Computed values

r²SCAN predicts that hexagonal MoNbS4 (space group P-6m2) (+1% [11-20] uniaxial strain) has a N(E) within ~0.2 eV of E_F of 0.422 states/eV per atom.